Calculated properties

[MACE-MPA-0+D3(BJ) (machine-learned potential)] ZnSiO3 (zinc metasilicate) (R3m) (remark: without LO-TO splitting): highest-frequency Γ mode without LO–TO splitting = 684 cm-1
[MEAM (force field)] δ-titanium nitride, under uniaxial strain of -0.5% in the [110] direction (remark: without LO-TO splitting): highest-frequency Γ mode without LO–TO splitting = 550 cm-1